* Mg1 S3 Zn2 [Cmc2₁]: DFT-r2SCAN mean polar LO phonon energy 45 meV
* rock-salt AgBr [Fm3̄m]: DFT-r2SCAN mean polar LO phonon energy 16 meV
* K2NiP2 [Cmcm]: DFT-r2SCAN mean polar LO phonon energy 20 meV
* Ag1 P1 Pt1 S2 [Cmc2₁]: DFT-r2SCAN mean polar LO phonon energy 26 meV
* Cr1 Cu2 S4 [I4̄2m]: r2SCAN+rVV10 and r2SCAN mean polar LO phonon energy 46 meV
* Ag1 S7 Si1 Sm3 [P6₃]: DFT-r2SCAN mean polar LO phonon energy 32 meV
* Bi1 S2 Tl1 [R3̄m]: r2SCAN+rVV10 and r2SCAN mean polar LO phonon energy 27 meV
* Ca1 S4 Sb2 [C2]: r2SCAN+rVV10 and r2SCAN mean polar LO phonon energy 27 meV
* Ca1 Cu1 S1 Se2 Y1 [Cmcm]: DFT-r2SCAN mean polar LO phonon energy 29 meV
* 2H-LiNbS₂ [P6₃/mmc]: DFT-r2SCAN mean polar LO phonon energy 44 meV
* Os1 Sb1 Te1 [P2₁/c]: DFT-r2SCAN mean polar LO phonon energy 26 meV
* Bi3 Ga5 O12 [Ia3̄d]: DFT-r2SCAN mean polar LO phonon energy 50 meV
* Cs2 Te2 [Pbam]: r2SCAN+rVV10 and r2SCAN mean polar LO phonon energy 11 meV
* Al2 C2 Ca1 [P3̄m1]: DFT-r2SCAN mean polar LO phonon energy 70 meV
* ordered ZnTe₀.₂Se₀.₈ [R3m]: DFT-r2SCAN mean polar LO phonon energy 29 meV
* Ge1 P4 Sr4 [P4̄3n]: r2SCAN+rVV10 and r2SCAN mean polar LO phonon energy 33 meV
* Ge3 S4 Sr1 [Pm]: DFT-r2SCAN mean polar LO phonon energy 26 meV
* Mg2Si2As3P [C2]: DFT-r2SCAN mean polar LO phonon energy 47 meV
* Ca1 Ga2 Te4 [Cccm]: r2SCAN+rVV10 and r2SCAN mean polar LO phonon energy 22 meV
* ordered CdSe₀.₇₅S₀.₂₅ [Pmn2₁]: r2SCAN+rVV10 and r2SCAN mean polar LO phonon energy 28 meV
* As1 Cu1 O2 [C2]: DFT-r2SCAN mean polar LO phonon energy 62 meV
* TiRhAs [F-43m]: DFT-r2SCAN mean polar LO phonon energy 38 meV
* Cu2WTe4 [P-42m]: r2SCAN+rVV10 and r2SCAN mean polar LO phonon energy 13 meV
* BiGeSbO6 [P312]: DFT-r2SCAN mean polar LO phonon energy 57 meV